GGA-PBE run on AuCuGe2 (P-3m1), under biaxial strain of -1% in the (10-10) plane finished: volume = 18 Å^3/atom
PBEsol+D3(BJ) run on Mg2PBr (R3m) finished: ΔEf = -0.8 eV per atom